HSE06 run on H interstitial (H_i) near the interface, nitrided SiO2 on 4H-SiC polar faces, 0.2 Å inside amorphous SiO2 from interface 2 between nitrided SiO2 and the (000-1) C face of 4H-SiC, coordinated by 1 N (q = +1) or 1 C (q = -1) (remark: one site in one model; its rebonding leaves an atom further out short of a bond; this method missed its lab check) finished: isotropic C-13 hyperfine parameter of the atom with the largest spin population, charge 0 = 101.3 MHz